First-principles data

[PET-OMAD-S (machine-learned potential)] Tl3Mg (P63/mmc): average volume per atom = 26.5 A^3/atom
[PET-OMAD-S+D3(BJ) (machine-learned potential)] CdZn2Te3 (C2221), +2.25% biaxial strain in the (100) plane: average volume per atom = 29.3 A^3/atom